Within HSE, jarosite-type KFe3(SeO4)2(OH)6 is found to have a calculated E_g^dir of 3.44 eV.
SrAlIO6 (P-31c) was studied in HSE, where its calculated E_g^dir equals 5.06 eV, its calculated E_gap with SO coupling equals 4.98 eV and its calculated direct gap E_g,dir with spin-orbit coupling included equals 5.06 eV.
CsLuTe2 (P63/mmc) was studied in HSE, where its calculated E_g^dir equals 2.68 eV, its calculated E_gap with SO coupling equals 1.64 eV and its calculated direct gap E_g,dir with spin-orbit coupling included equals 2.34 eV.
Within HSE, K5CoO2S (P4/mmm) is found to have a calculated E_g^dir of 2.36 eV.
Within r²SCAN, double perovskite Sr2CuIrO6 is found to have a calculated E_g^dir of 0.65 eV and a calculated E_gap with SO coupling of 0.54 eV.
C18H16O2 (P21/c) was studied in HSE, where its calculated E_g^dir equals 3.58 eV and its calculated E_gap with SO coupling equals 3.57 eV.
Within HSE, C14H12N4O4 (P-1) is found to have a calculated E_g^dir of 2.55 eV and a calculated E_gap with SO coupling of 2.48 eV.
Within HSE, C30H28Cl2N4O2Pt (P-1) is found to have a calculated E_g^dir of 3.61 eV, a calculated E_gap with SO coupling of 3.37 eV and a calculated direct gap E_g,dir with spin-orbit coupling included of 3.40 eV.
Zn3(AsO4)2 (P21/c) was studied in HSE, where its calculated E_g^dir equals 4.22 eV and its calculated E_gap with SO coupling equals 4.16 eV.
Within HSE, NiC6N2H4Br2 (Pmc21) is found to have a calculated E_g^dir of 3.18 eV.
Within HSE, PtGe3P2 (P1) is found to have a calculated E_g^dir of 0.94 eV, a calculated E_gap with SO coupling of 0.43 eV and a calculated direct gap E_g,dir with spin-orbit coupling included of 0.96 eV.
Within HSE, La6MgGe2Se14 (P3) is found to have a calculated E_g^dir of 2.53 eV, a calculated E_gap with SO coupling of 2.06 eV and a calculated direct gap E_g,dir with spin-orbit coupling included of 2.39 eV.